DFT results

Q: What does harmonic transition-state theory on rev-vdW-DF2 give for the loss of one H atom from adsorbed CH3OH to the Ir(211) surface, leaving CH2OH* and H*, at a CO precoverage of 9.1 per nm² (1.09 nm² cell) (remark: this method missed its lab check on clean surfaces' barriers; the layer rearranges into a higher form than its reference, and a lower one may exist)?
A: The 300 °C reverse rate constant per site at unit coverages, log10(k/s⁻¹) is 7.9.

Q: What does harmonic transition-state theory on optB88-vdW//rev-vdW-DF2 give for the reaction SiHCl3* → SiHCl2* + Cl* on Ni-terminated δ-Ni2Si(100) (axes b < a < c) precovered with 2.9 CH2CHCH2 per nm² (1.05 nm² cell) (remark: the same calculation in rev-vdW-DF2 missed its lab check on clean surfaces' barriers; the barrier may be too high, as the path starts above the reactants' lowest state; the layer rearranges into a higher form than its reference, and a lower one may exist)?
A: The 300 °C reverse rate constant per site at unit coverages, log10(k/s⁻¹) is 2.9 and the log10(reaction probability per collision from the gas) at 300 °C, site blocking by the layer ignored is -2.5.

Q: What does harmonic transition-state theory on rev-vdW-DF2 give for the reaction CH4* → CH3* + H* on Si-terminated IrSi(011) (axes b < a < c) precovered with 8.9 CH3 per nm² (1.57 nm² cell) (remark: this method missed its lab check on clean surfaces' barriers; the layer has a lower arrangement that the search missed; counts from the reactant's rearranged layer; the top may be too high, as its layer is in a higher form than the reactant's)?
A: The 300 °C reverse rate constant per site at unit coverages, log10(k/s⁻¹) is 1.2 and the log10(reaction probability per collision from the gas) at 300 °C, site blocking by the layer ignored is -18.2.

Q: What does harmonic transition-state theory on RPBE//rev-vdW-DF2 give for the reaction C2H6* → 2 CH3* on Si-terminated Mo5Si3(110)?
A: The 300 °C reverse rate constant per site at unit coverages, log10(k/s⁻¹) is -4.8 and the log10 of the reactive sticking probability at 300 °C is -23.5.

Q: What does harmonic transition-state theory on r2SCAN+rVV10//rev-vdW-DF2 give for the reaction Ru(dmbd)* → Ru(CH3C(CH)C(CH2)CH3)* + H* on Ru/Si-terminated CsCl-type RuSi(110) precovered with 14.4 Si per nm² (0.97 nm² cell, dmbd: 2,3-dimethylbutadiene) (remark: the same calculation in rev-vdW-DF2 missed its lab check on clean surfaces' barriers; the surface itself rearranges; an adsorbed state may be short-lived; the barrier may be too high, as the path starts above the reactants' lowest state; the layer rearranges into a higher form than its reference, and a lower one may exist; the barrier may be too low, as DFT didn't follow the whole path)?
A: The 300 °C reverse rate constant per site at unit coverages, log10(k/s⁻¹) is 0.7.

Q: What does harmonic transition-state theory on rev-vdW-DF2 give for the elementary step SiH3CH3* → CH3* + SiH3* over Co/Si-terminated CoSi(100) at an iPr-dad precoverage of 0.6 per nm² (1.56 nm² cell, iPr-dad: 1,4-diisopropyl-1,4-diazabutadiene) (remark: this method missed its lab check on clean surfaces' barriers; the barrier may be too high, as the path starts above the reactants' lowest state)?
A: The 300 °C reverse rate constant per site at unit coverages, log10(k/s⁻¹) is 0.5 and the log10(reaction probability per collision from the gas) at 300 °C, site blocking by the layer ignored is -3.8.

Q: What does harmonic transition-state theory on RPBE//rev-vdW-DF2 give for dissociation of adsorbed TaCl into adsorbed Ta and Cl on Si-terminated TaSi2(10-12) precovered with 5.2 Cl per nm² (1.53 nm² cell) (remark: the surface itself rearranges; the barrier may be too high, as the path starts above the reactants' lowest state; the saddle has no imaginary mode on a rigid slab; the layer rearranges into a higher form than its reference, and a lower one may exist; the barrier may be too low, as DFT didn't follow the whole path)?
A: The 300 °C reverse rate constant per site at unit coverages, log10(k/s⁻¹) is -6.4.

Q: What does harmonic transition-state theory on RPBE//rev-vdW-DF2 give for the reaction MoI4* → MoI3* + I* on Mo/N-terminated β-Mo2N(001) (remark: the program warned about an electronic state; it probably has a faster way to split; no saddle, as the path falls straight to the products; a reactant or product has no intact minimum; further bonds break past the saddle)?
A: The 300 °C reverse rate constant per site at unit coverages, log10(k/s⁻¹) is 11.5.

Task: estimate the harmonic transition-state theory on r2SCAN+rVV10//rev-vdW-DF2 result for the elementary step HCOOH* → CHOH* + O* on Ru(0001) precovered with 1.3 cyclopentadienyl groups per nm² (1.59 nm² cell) (remark: the same calculation in rev-vdW-DF2 missed its lab check on clean surfaces' barriers; an adsorbed state may be short-lived).
Answer: 300 °C reverse rate constant per site at unit coverages, log10(k/s⁻¹) -0.2

Task: estimate the harmonic transition-state theory on r2SCAN+rVV10//rev-vdW-DF2 result for the reaction SiClI3* → SiClI2* + I* on Ni/Si-terminated NiSi(010) (axes b < a < c) (remark: the same calculation in rev-vdW-DF2 missed its lab check on barriers; it probably has a faster way to split; no saddle, as the path falls straight to the products; a reactant or product has no intact minimum).
Answer: 300 °C reverse rate constant per site at unit coverages, log10(k/s⁻¹) 1.2

Task: estimate the harmonic transition-state theory on optB88-vdW//rev-vdW-DF2 result for Al(dmap)I2* → AlI2* + dmap* on the Al-terminated NiAl(100) surface (dmap: 1-dimethylamino-2-propoxide) (remark: the same calculation in rev-vdW-DF2 missed its lab check on barriers; an adsorbate has partly split; close to its periodic image, so may depend on the cell's size).
Answer: 300 °C reverse rate constant per site at unit coverages, log10(k/s⁻¹) 7.1

Task: estimate the harmonic transition-state theory on RPBE//rev-vdW-DF2 result for the reaction SiH* → H* + Si* on Si-terminated Mo3Si(110) precovered with 8.9 C per nm² (1.35 nm² cell) (remark: the surface itself rearranges; the layer rearranges into a higher form than its reference, and a lower one may exist; an adsorbed atom has sunk below the surface; an adsorbed state may be short-lived; the barrier may be far too high, as the path may not begin at the reactant's lowest pose; may include a further rebuilding of the surface).
Answer: 300 °C reverse rate constant per site at unit coverages, log10(k/s⁻¹) 3.6